First-principles data

RuGa3 (P42/mnm) by HSE06 → theoretical minimum direct band gap 1.260 eV
SrPt3Al2 (P6/mmm), with the lattice vectors of LaPt3Al2 by r2SCAN → ρλ along the c-axis 7.221 10⁻¹⁶ Ω m²
ordered Mg0.25Zn0.75S (P-43m) by PBEsol → ε∞ (isotropic average) 5.559, isotropically averaged refractive index n(λ → ∞) 2.358, birefringence (ne − no) 0.000
Ru3Sn2Si (Cmmm) by HSE06 → volume 15.0 Å³/atom
SnGeSi4 (I-4m2) by PET-OMat-S (machine-learned potential) (remark: without LO-TO splitting) → top zone-centre optical mode 451 1/cm
ordered Sn0.25Ge0.125Si0.625 (P3m1), -1.6% isotropic strain within the (0001) plane by PBEsol (remark: without LO-TO splitting) → top zone-centre optical mode 453 1/cm
ordered Nb2Te0.5Se0.5 (Imma) by HSE06+D3(BJ) → volume 18.8 Å³/atom
Ir2Hg5 (C2/m) by PET-OMAD-S (machine-learned potential) → G_Hill 18.57 GPa, Young's modulus (Voigt–Reuss–Hill average) 52.37 GPa, isotropic Poisson ratio (VRH) 0.410, isotropic aggregate VP 2.838 km s⁻¹, polycrystalline transverse sound velocity 1.109 km s⁻¹, Debye temperature from elastic wave velocities 134.0 K